Calculated properties

vdW-DF-C09 predicts that Ba3CaSn2O9 (space group P-3m1) (-3% biaxial strain in the (10-10) plane, other dimensions held) has a density of states within about 0.4 eV of the Fermi level of 0.810 states/eV per atom.